First-principles data

Q: What does r²SCAN give for tetragonal MgCrPd6 (P4/mmm)?
A: The mean Bader basin volume (Mg) is 5.4 Å³, the mean Bader basin volume (Cr) is 10.6 Å³ and the mean Bader basin volume (Pd) is 17.3 Å³.